Computed values

TlVSbI$_6$ (P312, no. 149) / r²SCAN+U+rVV10 shifted to the HSE06 gap / computed absorption threshold measured from the band-gap energy: 0.13 eV / photon energy at which the direct absorption coefficient reaches 10 μm⁻¹: 2.80 eV / absorption coefficient at 589 nm from direct transitions: 0.00 per μm / photovoltaic efficiency limit of a 0.5 μm film from direct optical transitions: 10.7 %
Cu$_2$CoFe$_3$(PO$_4$)$_6$ (R3, no. 146) / r²SCAN+U shifted to the HSE06 gap / computed absorption threshold measured from the band-gap energy: 0.04 eV / photon energy at which the direct absorption coefficient reaches 10 μm⁻¹: 1.17 eV / absorption coefficient at 589 nm from direct transitions: 18 per μm / photovoltaic efficiency limit of a 0.5 μm film from direct optical transitions: 31.3 %
YCrTiO6 (Cc) / r²SCAN+U shifted to the HSE06 gap / computed absorption threshold measured from the band-gap energy: 0.07 eV / photon energy at which the direct absorption coefficient reaches 10 μm⁻¹: 2.42 eV / absorption coefficient at 589 nm from direct transitions: 0.00 per μm / photovoltaic efficiency limit of a 0.5 μm film from direct optical transitions: 12.8 %
FrRbS2 (Imm2) / r²SCAN+rVV10 shifted to the HSE06 gap / computed absorption threshold measured from the band-gap energy: 0.37 eV / photon energy at which the direct absorption coefficient reaches 10 μm⁻¹: 4.39 eV / absorption coefficient at 589 nm from direct transitions: 0.00 per μm / photovoltaic efficiency limit of a 0.5 μm film from direct optical transitions: 4.6 %